Tb2PdAg [No. 123]
functional: r2SCAN
density: 9.78 g/cm³
energy above competing phases: 26 meV/atom
states at Fermi level: 0.72 per eV per atom

HfZr2N4 [No. 62]
functional: r2SCAN
density: 8.05 g/cm³
energy above competing phases: -7 meV/atom
cohesive energy: 7.11 eV/atom

Nb5Ga13 [No. 65]
functional: r2SCAN
density: 7.96 g/cm³
energy above competing phases: -6 meV/atom
cohesive energy: 4.19 eV/atom
states at Fermi level: 0.29 per eV per atom

UPtZn [No. 62]
functional: r2SCAN
density: 14.06 g/cm³
energy above competing phases: -71 meV/atom
cohesive energy: 4.90 eV/atom
states at Fermi level: 0.77 per eV per atom

Mg7GaV8O16 [P-1]
functional: r2SCAN
density: 4.78 g/cm³
energy above competing phases: 136 meV/atom
cohesive energy: 5.50 eV/atom
states at Fermi level: 0.28 per eV per atom

Hf3Te4 [No. 176]
functional: r²SCAN+rVV10
density: 8.61 g/cm³
energy above competing phases: 13 meV/atom
cohesive energy: 5.18 eV/atom
states at Fermi level: 0.31 per eV per atom

SrLuCuSe3 [Cmcm]
functional: r2SCAN
density: 6.54 g/cm³
energy above competing phases: -31 meV/atom
cohesive energy: 4.68 eV/atom

ThZrC2 [No. 166]
functional: r2SCAN
density: 8.97 g/cm³
energy above competing phases: 137 meV/atom
cohesive energy: 7.29 eV/atom
states at Fermi level: 0.15 per eV per atom

In2AlSb3 [No. 119]
functional: r²SCAN+rVV10
density: 5.26 g/cm³
energy above competing phases: 9 meV/atom
cohesive energy: 3.09 eV/atom

AuIn24As7Se24 [No. 1]
functional: r²SCAN+rVV10
density: 5.46 g/cm³
energy above competing phases: 48 meV/atom
cohesive energy: 3.28 eV/atom

Ni7Pt3 [No. 25]
functional: r2SCAN
density: 13.58 g/cm³
energy above competing phases: 70 meV/atom
cohesive energy: 4.99 eV/atom
states at Fermi level: 1.07 per eV per atom

Ba2CoF6 [I4/mmm]
functional: r2SCAN
density: 5.51 g/cm³
energy above competing phases: 6 meV/atom
cohesive energy: 5.11 eV/atom